DFT results

Crystal; Space group; Case; Theory; Result
Pb₅SnS₅Te; P3m1; biaxial ε∥ = -3%, (112̄0) plane; DFT (LDA); density of electronic states g(E) within roughly 0.4 eV on either side of the Fermi level 0.087 states/eV per atom
CuBi₂F₈; C2/m; -; DFT-r2SCAN; net magnetic moment μ 0.09 μB per atom